First-principles data

With r2SCAN, we obtain for a freestanding 1.15-nm-thick (111)-oriented thin film of aluminium (Al) (space group Fm-3m, No. 225) (5 atomic layers) an optimized spacing between layers 1 and 2, counted from the top surface of 2.341 angstrom, an optimized spacing between layers 2 and 3, counted from the top surface of 2.321 angstrom and an optimized spacing between layers 3 and 4, counted from the top surface of 2.321 angstrom.
With r2SCAN, we obtain for a free-standing 0.84 nm thick (10-10) film of MoP (space group P-6m2) (6 atomic layers, unlike faces with the top one P-terminated) an optimized spacing between layers 1 and 2, counted from the top surface of 1.019 angstrom, an optimized spacing between layers 2 and 3, counted from the top surface of 1.836 angstrom and an optimized spacing between layers 3 and 4, counted from the top surface of 0.964 angstrom.
With r2SCAN, we obtain for a freestanding 0.64-nm-thick (001)-oriented thin film of titanium disilicide (TiSi2) (space group Fddd, No. 70) (with a the shortest axis and c the longest, 3 atomic layers) an optimized spacing between layers 1 and 2, counted from the top surface of 2.125 angstrom and an optimized spacing between layers 2 and 3, counted from the top surface of 2.166 angstrom.
With r2SCAN, we obtain for a freestanding 1.18-nm-thick (001)-oriented thin film of niobium monoarsenide (NbAs) (space group I41md, No. 109) (8 atomic layers, unlike faces with the top one Nb-terminated, with 8.3 H atoms/nm² adsorbed in an ordered layer on the top face) (remark: magnetic here, unlike the bulk, perhaps spuriously) an optimized spacing between layers 1 and 2, counted from the top surface of 0.921 angstrom, an optimized spacing between layers 2 and 3, counted from the top surface of 1.973 angstrom and an optimized spacing between layers 3 and 4, counted from the top surface of 0.986 angstrom.